r2SCAN gives Ru<sub>2</sub>VSi (Fm-3m) (remark: the magnetic order is undecided) a net spin moment of 0.00 Bohr magnetons per atom.
r2SCAN gives HfTi<sub>2</sub>N<sub>2</sub> (R-3m) a formation energy of -1.61 eV/atom.
r2SCAN gives the (100) surface of Co<sub>3</sub>AlSi<sub>5</sub> (C2/c) (spin-unpolarized) a surface energy per unit area of 1.86 J/m².
r2SCAN gives Rh<sub>2</sub>PtSn<sub>4</sub> (C2/m) (elements: metals) a lowest formation energy of an A<sub>B</sub> + B<sub>A</sub> antisite defect pair of 0.21 eV.